PET-OMAD-S (machine-learned potential) run on PbCdSSe (Pmm2, #25) finished: shear modulus (Hill average) = 20.16 GPa, Young's modulus (Hill average) = 50.40 GPa, Poisson's ratio (Hill average) = 0.250, longitudinal speed of sound in a polycrystal = 2.937 km/s, transverse speed of sound in a polycrystal = 1.696 km/s, elastic Debye temperature = 190.4 K